Simulation summary

Compound; Symmetry; System; Method; Remark; Result
4H-SiC; -; Cl–As defect pair (Cl(C)–As(Si)), h site of Si, k site of C, net magnetization 0 μB in the +2 charge state and 1 μB in the +1 charge state, +1 charge state in a metastable structure; HISS; "other motions may carry the capture; the carrier moves to other atoms on the way, and a lower barrier may exist; such barriers missed their lab check, and real ones can be far lower"; Marcus electron-capture barrier, q = +2 0.03 eV
alpha-quartz SiO₂; -; Zr–S defect pair (Zr(Si)–S(O)), spin magnetic moments of 0 and 1 μB in charge states +2 and +1, respectively, metastable in charge state +1; DD-r²SCAN; "it has rearranged away from the named sites; a lower electronic state was found; the carrier changes its orbital on the way; one vibration describes it poorly; such barriers missed their lab check, and real ones can be far lower"; "Marcus electron-capture barrier, q = +2 1.05 eV; classical hole capture barrier at charge +1 from the configuration coordinate diagram 0.05 eV; nonradiative hole capture barrier in the Marcus approximation, charge state +1 before capture 0.03 eV"
ordered Hf₀.₅Zr₀.₅O₂; Pc; vacancy–Si defect pair (V(O)–Si(Hf)), at an O site coordinated by 2 Hf and 1 Zr (mean distance 2.11 Å), magnetic moment 0 μB in charge state +2 and 1 μB in charge state +1; HISS; "one charge is never the lowest (negative U); such barriers missed their lab check, and real ones can be far lower"; Marcus electron-capture barrier, q = +2 0.02 eV
Si; -; Pt–In defect pair (Pt(Si)–In(Si)), total magnetic moment 0 μB for q = +1 and 1 μB for q = 0; HISS; such barriers missed their lab check, and real ones can be far lower; "Marcus electron-capture barrier, q = +1 0.85 eV; nonradiative hole capture barrier in the Marcus approximation, charge state 0 before capture 0.14 eV"
β-Ga₂O₃; -; substitutional Se impurity at the O site (Se(O)), at the O site with 3 Ga neighbors (average distance 1.91 Å), spin moment 0 μB in the +4 charge state and 1 μB in the +3 charge state, with the +4 charge state in a metastable structure; HSE06 hybrid DFT; "it has rearranged away from the named sites; one charge is never the lowest (negative U); an unsure charge correction; the carrier changes its orbital on the way; such barriers missed their lab check, and real ones can be far lower"; Marcus electron-capture barrier, q = +4 0.03 eV